DFT results

HSE06 run on ordered Cs2Si0.5Ge0.5S3 [No. 8] (remark: doubtful: it includes the strain energy of another functional's geometry) finished: ΔE_mix vs. C2/m Cs2SiS3 and C2/m Cs2GeS3 = 0.584 meV/atom